DFT results

[rev-vdW-DF2] bond-breaking step MoBr4* → MoBr3* + bromine adatom on molybdenum (110) with a preadsorbed CO density of 10.7 nm⁻², 1.12 nm² cell: Mo-Br distance in the transition state (breaking bond) = 3.48 Å, magnitude of the transition state's imaginary frequency (rigid slab) = 24 cm-1, net Bader charge on the adsorbate in the transition state = 0.65 e, zero-point correction to the forward barrier = 0.00 eV